First-principles data

a single Ir adatom on bare InAs(110) by r2SCAN+rVV10 (remark: probably depends on the cell's size) => shortest distance to an As atom at the transition state of the lowest-barrier hop 2.33 Å, transition-state height above the clean surface's topmost atom, for the lowest-barrier hop -0.59 Å, Bader charge at the saddle point for the most favorable hop -0.61 e, abs(μ_spin) on the adatom (Hirshfeld, easiest-hop saddle) 0.52 μ_B